dysprosium titanium niobium oxide (DyTiNbO6) (P2_1/c, monoclinic) by r2SCAN (remark: 4f moments left out) => total magnetic moment per atom 0.00 Bohr magnetons per atom
Na2PbNiO4 (C2/m) by r2SCAN+U => ρ 6.64 g/cm³, energy above the lowest-energy combination of other phases 24 meV per atom
titanium copper germanide (TiCuGe) (Pnma, orthorhombic) by r2SCAN+rVV10 => heat of formation -0.48 eV atom⁻¹
tetragonal spinel Cu2GeO4 by Boltzmann equation in r2SCAN+U => κ_C/(κ_P + κ_C) at room temperature (r2SCAN+U phonon BTE) 2.75 %, average frequency-normalised phonon broadening at room temperature from r2SCAN+U Boltzmann transport calculations 1.11 %